Simulation summary

Al4GaLa2Si in Amm2 was studied in hybrid DFT (HSE06), where its E_form equals -0.6 eV per atom. Within DFT-LDA, Ge3Mg8Si in Pm-3m is found to have a computed highest occupied to lowest unoccupied eigenvalue gap of 0.070 eV and a computed largest Eg near the Fermi energy of 0.216 eV.